DFT results

tetragonal platinum gallium antimonide Pt5GaSb (P4/mmm); DFT-r2SCAN; antimony 5s occupation number per atom: 1.5; occupied Sb 5s band centre relative to EF: -10.85 eV; antimony 5p occupation number per atom: 3.3; occupied Sb 5p band centre relative to EF: -4.81 eV
CsRbGeO3 (C2/m); DFT-r2SCAN; formation enthalpy: -1.89 eV per atom
Cu2P (Fm-3m); DFT-r2SCAN; mean Bader basin volume V_Bader of Cu: 11.9 Å3; mean Bader basin volume V_Bader of P: 16.6 Å3
hexagonal cesium iron bromide Cs3Fe2Br9 (P6_3/mmc); r²SCAN+U+rVV10; energy above hull (E_hull): 0.0 meV per atom; density: 4.47 g/cm³
cubic As1 Pd1 Te1 (P2_13); DFT-r2SCAN; elastic tensor component C11: 163 GPa; elastic tensor component C12: 62.2 GPa; elastic tensor component C44: 33.3 GPa
Ag2ZnF8 (P4/mcc); r²SCAN shifted to the HSE06 gap; n⊥c (λ = 589 nm): 1.84; index of refraction for c-polarized light (589 nm): 2.06
Co2NiZnN (P4/mmm); DFT-r2SCAN; total magnetic moment per atom: 0.61 μ_B/atom
C10H8MnO6 (C2/c); r²SCAN+rVV10; principal component of the electric field gradient at the manganese site: -4.16 ×10²¹ V/m²; manganese electric field gradient (EFG) asymmetry parameter: 0.84; absolute value of the nuclear quadrupole coupling constant of manganese: 33.2 MHz; highest ν_NQR(Mn): 9.02 MHz
ikunolite (Bi4S3); r²SCAN+rVV10; unscreened Drude plasma energy: 1.59 eV; lowest unscreened intraband plasma energy over electric-field directions: 0.85 eV; lowest plasmon energy: 16.88 eV; solar absorptance of an opaque sample: 56 %; T_lum (film thickness 10 nm): 31 %; width of the hyperbolic frequency range: 0.00 eV
V3Al (P21/m); DFT-r2SCAN; average volume per atom: 13.9 A^3/atom
Y3Pd2Ga4 (C2/m); DFT-r2SCAN; interband ε2 at 0.5 eV: 41; interband ε2 at 0.75 eV: 34; interband ε2 at 1 eV: 36; interband ε2 at 1.25 eV: 48; interband ε2 at 1.5 eV: 35; interband ε2 at 2 eV: 17
monoclinic strontium gallium nitride Sr6GaN2 (C2/m); r²SCAN+rVV10; average volume per atom: 32.1 A^3/atom
trigonal cesium strontium yttrium chloride CsSrYCl6 (P312); r²SCAN+rVV10; energy above hull (E_hull): 62 meV per atom; energy of cohesion: 4.35 eV per atom; density: 2.63 g/cm³
orthorhombic intermetallic Ag4Au3Zn4 (Imm2); DFT-r2SCAN; CIELAB lightness: 91; colour parameter a*: -1; b*: 5; metric chroma C*ab: 5
orthorhombic intermetallic CuZnIn2 (Amm2); DFT-r2SCAN; optical reflectivity R at 450 nm: 83 %; optical reflectivity R at 550 nm: 83 %; optical reflectivity R at 633 nm: 83 %; optical reflectivity R at 650 nm: 82 %
cubic mercury manganese telluride Hg3MnTe4 (P-43m); DFT-HSE06; theoretical energy band gap: 0.80 eV